BaBi<sub>2</sub>Mg<sub>2</sub> (space group P-3m1, no. 164) | r2SCAN+rVV10 | mean Bader charge (Ba): 1.30 e | mean Bader charge (Mg): 1.51 e | mean Bader charge (Bi): -2.16 e
CaGa<sub>5</sub>Ni<sub>2</sub> (space group Immm, no. 71) | r2SCAN | permittivity at 633 nm (ε1): -7.1 | permittivity at 633 nm (ε2): 21
Na3Ag(NO3)4 (space group R32, No. 155) | r2SCAN | mean Bader basin volume (Na): 8.4 Å³ | mean Bader basin volume (Ag): 20.1 Å³ | mean Bader basin volume (N): 5.9 Å³ | mean Bader basin volume (O): 15.4 Å³
Ge<sub>13</sub>Ru<sub>4</sub>Sm<sub>3</sub> (space group Pm-3n, no. 223) | r2SCAN | shear modulus: 60.4 GPa | Young's modulus: 155 GPa | Poisson ratio: 0.28 | density: 8.07 g/cm³ | hydrostatic bulk modulus: 119 GPa | universal anisotropy index: 0.00